{"compound": "the gas-phase reaction PdCp(allyl) + NH3 → Pd(allyl)(NH2) + CpH", "method": "transition-state theory on ωB97M(2)//PBE0-D3(BJ)", "remark": "not checked against measurements; the saddle lies below the separated products; the barrier from the reactants' complex may be much higher", "lg(k′/s⁻¹) at 200 °C and 100 Pa coreactant partial pressure, pseudo-first-order": -8.5, "lg(k′/s⁻¹) at 300 °C and 100 Pa coreactant partial pressure, pseudo-first-order": -6.6, "lg(k′/s⁻¹) at 400 °C and 100 Pa coreactant partial pressure, pseudo-first-order": -5.2}
{"compound": "the gas-phase reaction WCl5(NMe3) → WCl5 + NMe3", "method": "PBE0-D3(BJ)", "r(W-N), leaving ligand, reactant geometry [angstrom]": 2.415, "total Wiberg-Mayer bond order to the leaving ligand": 0.33, "relaxed bond force constant k_relaxed for the bond that dissociates [N/m]": 78, "q_Bader(leaving ligand) in the reactant [e]": 0.15, "vertical bond dissociation energy, electronic energy only [kJ mol⁻¹]": 181}
{"compound": "In-Ga-Zn oxide (amorphous, 3:1:2 metal atomic ratio)", "system": "Zn atom (bonded to 4 O; 3.39 Å from the defect) at an O vacancy holding two H (charge +2; as one H on metal and a hydroxyl; the missing O was bonded to 2 In and 1 Ga; nearest metals In at 2.1 Å, In at 2.4 Å, Ga at 2.4 Å, Ga at 3.2 Å and Zn at 3.5 Å)", "method": "DFT-r2SCAN", "remark": "such values missed their lab check; a learned potential made the glass; the sign means little, as η is near 1", "⁶⁷Zn quadrupole coupling constant (C_Q) [MHz]": -26.9, "EFG asymmetry parameter η": 0.90}
{"compound": "gaseous AlBr3(CO)⁺", "system": "doublet, cation of: tribromo(carbonyl)aluminium", "method": "ωB97X-D3(BJ)", "largest ∠Br–Al–C [degrees]": 105}
{"compound": "2H-MoS2", "space_group": "P63/mmc", "system": "Sb-on-S substitution, best-case growth conditions for incorporation, μ_Sb = -0.04 eV and μ_S = -1.44 eV with the elemental standard states as zero", "method": "r2SCAN+rVV10 with HSE06 band edges", "remark": "not converged with the cell's size; not checked against measurements", "charge-state -1 formation energy (E_F at the VB maximum) [eV]": 1.40, "formation energy with the Fermi level at midgap [eV]": 0.66}
{"compound": "P42/nmc tetragonal ZrO2, Sr on 6.25% of cation sites, compensating O vacancies on 3.12% of O sites", "system": "ε_xx = ε_yy = 0% referred to the polar phase's (001) plane, this phase's own lowest-energy orientation, one SQS realization, Zr30Sr2O62", "method": "DFT (LDA)", "remark": "not checked against measurements", "shortest pseudocubic lattice parameter [angstrom]": 5.022, "intermediate pseudo-cubic cell parameter [angstrom]": 5.057, "maximum pseudocubic lattice parameter [angstrom]": 5.233}
{"compound": "SiO* → O* + Si* on O-precovered Mo(110) (10.7 O atoms/nm²)", "system": "supercell area of 1.12 nm²", "method": "rev-vdW-DF2", "remark": "the layer has a lower arrangement that the search missed; the saddle has no imaginary mode on a rigid slab; the layer rearranges into a higher form than its reference, and a lower one may exist", "r(O···Si) of the scissile bond in the transition structure [angstrom]": 2.89, "net Bader charge of the adsorbate at the transition state [e]": -1.00, "zero-point vibrational energy correction to the forward reaction barrier [eV]": -0.02}
{"compound": "amorphous In-Ga-Zn oxide (In:Ga:Zn = 10:1:1)", "system": "O atom (bonded to 3 In; 2.87 Å from the defect) at interstitial H (charge +1; as a hydroxyl; nearest metals In at 2.7 Å, In at 2.7 Å, In at 2.8 Å, In at 2.8 Å and In at 2.9 Å)", "method": "HSE06 on r2SCAN geometries", "remark": "such values missed their lab check; a learned potential made the glass", "oxygen-17 quadrupolar coupling C_Q [MHz]": 5.39}
{"compound": "low-density a-InGaZnO4 (ρ = 5.24 g/cm³)", "system": "In atom (bonded to 4 O; 3.29 Å from the defect) at interstitial H (charge -1; as H on metal; nearest metals Zn at 1.6 Å, Zn at 2.6 Å, Ga at 2.7 Å, Zn at 3.1 Å and In at 3.1 Å)", "method": "DFT-r2SCAN", "remark": "not checked against measurements; a learned potential made the glass; usually not the lowest form at this charge; without the cell's charged background, about 0.2 eV higher per unit of positive charge; with the core hole its sign may differ", "In 1s XPS binding energy shift (initial-state approximation) referenced to the mean of all In sites in the defect-free film [eV]": 0.41, "In 1s binding energy shift in the initial-state approximation, relative to the same atom without the defect [eV]": -0.04}
{"compound": "the reaction CH3CH* → CH3* + CH* on Rh(111)", "method": "rev-vdW-DF2", "remark": "this method missed its lab check", "activation barrier relative to the adsorbed reactant [eV]": 0.90}
{"compound": "gaseous Zn(NMe2)", "method": "ωB97M-V//PBE0-D3(BJ)", "multiplicity (2S + 1) of the ground state": 2}
{"compound": "theta-Al2O3", "space_group": "C2/m", "system": "V_Al-mediated Mg_Al diffusion, path: the lowest for long-range travel along one line, charge -4", "method": "DFT-HSE06", "remark": "a rival form or path lies close; the pair may not be bound; not checked against measurements", "minimum eigenvalue of ΔP_ij = P_ij(saddle) − ⟨P_ij(ground state)⟩, averaged over orientations, P being the elastic dipole tensor (positive for expansion) [eV]": 1.5, "intermediate principal component of the activation elastic dipole, saddle point minus orientation-averaged ground state (positive if it expands the crystal) [eV]": 7.8, "highest principal value of the activation elastic dipole tensor (saddle point minus orientation-averaged ground state, positive for expansion) [eV]": 25.5}
{"compound": "krypton–tellurium neutral-atom pair in isolation", "system": "state: lowest found, energy reference: free atoms", "method": "scalar-relativistic Hartree-Fock", "remark": "not checked against measurements", "pair interaction energy at an interatomic distance of 0.3 Å [eV]": 10993.6, "pair interaction energy at an interatomic distance of 0.35 Å [eV]": 7524.7, "pair interaction energy at an interatomic distance of 0.4 Å [eV]": 5242.2, "pair interaction energy at an interatomic distance of 0.45 Å [eV]": 3713.4, "pair interaction energy at an interatomic distance of 0.5 Å [eV]": 2721.2, "pair interaction energy at an interatomic distance of 0.6 Å [eV]": 1574.0}
{"compound": "the Σ21 (4-21)[11-2] symmetric tilt grain boundary in rock-salt HfN", "method": "DFT-r2SCAN", "remark": "not checked against measurements", "reversible work of separation into plain, relaxed crystal faces [J m-2]": 2.90, "Griffith work of fracture of the perfect crystal on the boundary planes [J m-2]": 4.66}
{"compound": "gaseous RhF2(OH)⁻", "system": "doublet, anion of: difluoro(hydroxo)rhodium", "method": "ωB97X-D3(BJ)", "ZPE [eV]": 0.458, "smallest harmonic wavenumber [1/cm]": 132, "maximum harmonic vibrational wavenumber [1/cm]": 3811}
{"compound": "copper–zirconium neutral-atom pair in isolation", "system": "CM-frame energies, classical scattering off the repulsive wall of the lowest electronic state found", "method": "scalar-relativistic CCSD(T)", "remark": "not checked against measurements; less sure, as one determinant describes the pair poorly", "diffusion cross section at 100 eV [Å²]": 3.84, "diffusion cross section at 300 eV [Å²]": 2.42, "diffusion cross section at 1000 eV [Å²]": 1.38, "diffusion cross section at 3000 eV [Å²]": 0.735}